Computed values

According to r²SCAN+rVV10 shifted to the HSE06 gap, TlPb2YBr8 (P2/m, no. 10) has a principal index of refraction at λ = 589 nm with vibration direction 20° from c of 2.13, a refractive index for 589 nm light polarised at an angle of 21° to the a-axis of 2.14 and a b-axis refractive index at 589 nm of 2.18. According to HSE06 hybrid DFT, C11H11N3O3 (P2_1, no. 4) has a calculated bandgap energy of 2.6 eV. According to r²SCAN+rVV10 shifted to the HSE06 gap, Ag2BeCl4 (I-42m, no. 121) has a direct optical absorption onset E_onset at 1 μm⁻¹ of 4.65 eV, a calculated absorption threshold measured from the band-gap energy of 0.93 eV, a direct optical absorption onset E_onset at 10 μm⁻¹ of 5.36 eV, an α_dir(589 nm) of 0.00 per μm and a η_max of an ideal 0.5 μm thick solar cell (direct transitions only) of 0.0 %. At the r²SCAN+rVV10 level, Rb3Pr2TbS6 (C2/m, no. 12) shows a ΔE_f of -2.1 eV per atom. At the r²SCAN+rVV10 level, LaYGeS (R3m) shows a per-atom electron population of the occupied Ge(4p) states of 3.1, an E_F-referenced center of mass of the occupied Ge 4p partial DOS of -1.10 eV, a per-atom electron population of the occupied S(3p) states of 4.7 and an E_F-referenced center of mass of the occupied S 3p partial DOS of -4.07 eV. At the r²SCAN+rVV10 level, 2H-WSe2 shows an energy separation between the two highest valence bands of 0.43 eV. At the r²SCAN shifted to the HSE06 gap level, RbBa2PtO4 (I4/mmm) shows a calculated absorption threshold measured from the band-gap energy of 0.11 eV, a direct optical absorption onset E_onset at 10 μm⁻¹ of 1.84 eV, an α_dir(589 nm) of 2.7 per μm and a η_max of an ideal 0.5 μm thick solar cell (direct transitions only) of 20.8 %. According to r²SCAN+U, Sr4Ti3NbO12 (Im-3m) has a magnetization M of 0.0 Bohr magnetons per atom. At the r2SCAN meta-GGA level, ZrTaMo2 (Imm2, no. 44) shows a DOS at the Fermi level (SOC included) of 0.78 per eV per atom. According to r2SCAN meta-GGA, juangodoyite Na2Cu(CO3)2 (P2_1/c, no. 14) has a bandgap pressure coefficient α_P of 0.9 meV/GPa, a calculated band-gap deformation potential dE_g/d ln V of -0.04 eV, a calculated derivative of the smallest direct gap with respect to ln V of -1.27 eV, a fractional change in magnetic moment per fractional change in volume of 0.03 and a bulk modulus (K) of 48.8 GPa. According to r²SCAN+rVV10, LaYSe2 (R-3m, no. 166) has a C11 of 129 GPa, a C12 of 40.0 GPa, a C13 of 72.6 GPa, a C33 of 102 GPa, a C44 of 66.4 GPa and a C14 of 33.3 GPa. According to r²SCAN+U, tetragonal La2CoO4 (I4/mmm) has a per-atom electron population of the occupied O(2p) states of 4.9 and a mean energy of the filled oxygen 2p states measured from the valence band edge of -3.30 eV. At the r2SCAN meta-GGA level, SrLaNi4Si2 (P-6m2) shows a plasma energy ħω_p of 5.17 eV, a √⟨v_F²⟩ of 5.64 ×10⁵ m/s, a ρλ of 11.1 ×10⁻¹⁶ Ω m², a smallest principal plasma frequency of 2.03 eV, a largest principal plasma frequency of 6.17 eV and a ρλ product along the best axis of 7.92 ×10⁻¹⁶ Ω m². According to r²SCAN+rVV10, NaCdCl3 (R-3, no. 148) has an electron density-of-states effective mass of 0.42 m₀, an effective conduction band density of states (300 K) of 6.9e+18 cm^-3, an energy distance from the lowest conduction band to the next of 1.34 eV, a m_h* of 4.7 m₀, a m*_DOS,h of 14 m₀ and a N_v at room temperature of 1.3e+21 cm^-3. At the r2SCAN meta-GGA level, K4CdBr6 (R-3c) shows an E_g (r2SCAN, no SOC) of 3.94 eV. According to r²SCAN + SOC, Zn2MnO3 (Cc) has a magnetic anisotropy constant K of 0.090 MJ/m³ and a MCA energy of 0.041 meV per magnetic atom.